| Compound | Symmetry | Functional | Volume [Å³ per atom] |
|---|---|---|---|
| Cu4 Si4 Ta5 | I4/m, no. 87 | DFT (PBE) | 14.4 |
| LaCrSb3 | Pbcm | DFT (PBE) | 25.9 |
| Mn1 S2 Zn1 | P3m1, no. 156 | r2SCAN meta-GGA | 20.4 |
| Be1 Fe1 Si1 Ti1 | F-43m, no. 216 | r2SCAN meta-GGA | 11.0 |
| Cd2SeS | I-42d | HSE06 hybrid DFT | 27.2 |
| Bi4 Ni3 Th3 | I-43d, no. 220 | DFT (PBE) | 23.8 |
| Bi1 Cl1 Mg1 S2 | Pnma, no. 62 | r²SCAN+rVV10 | 22.4 |
| Mn3SbN (manganese antimony nitride) | Pm-3m, no. 221 | DFT (PBE) | 12.9 |